Calculated properties

formula; space group; theory; remark; result
Tl(0001) on Li2O(111) (antifluorite structure); -; r2SCAN+rVV10 with HSE06 band edges; -; electron barrier 4.83 eV
zinc oxide (11-20) (P6₃mc) on top of tin tungstate (010) (Pnna); -; r2SCAN+rVV10 with HSE06 band edges; -; "valence offset (film less substrate) -0.905 eV; conduction offset (film less substrate) -0.162 eV"
amorphous SiO₂–HfO₂ dielectric stack incorporating a layer of Na–La–O with cation fractions of 75% Na and 25% La; -; r²SCAN; a learned potential made the glass; "threshold shift -1.35 V; added thickness 1.87 Å; energy per cation from its crystalline oxide -1.08 eV"
TaSi2 on ZnS(110); -; r2SCAN with HSE06 band edges; "this method failed a lab check: a barrier's change between two contacts on one III–V crystal; this method failed a lab check: a barrier's change between two nitrides or other such compounds on Si or Ge"; "electron barrier 1.36 eV; hole barrier 2.00 eV"
Ca3CdZrTi3O12; P2; r²SCAN; -; "density 4.70 g/cm³; energy above competing phases 33 meV/atom; cohesive energy 6.30 eV/atom"
magnesium iodide (0001) (P-3m1) on an indium monoselenide (0001) (R3m) substrate; -; r2SCAN+rVV10; -; "work of separation 0.228 J/m²; shortest distance across 4.04 Å; interface dipole -0.181 eV"
lithium selenide (111) (Fm-3m) on top of KInTe₂(100) (I4/mcm); -; r2SCAN+rVV10 with HSE06 band edges; -; "valence offset (film less substrate) 0.604 eV; conduction offset (film less substrate) 2.67 eV"
rutile-structured germanium dioxide (110) covered by nickel(111); -; r2SCAN+rVV10 with HSE06 band edges; -; electron barrier 1.29 eV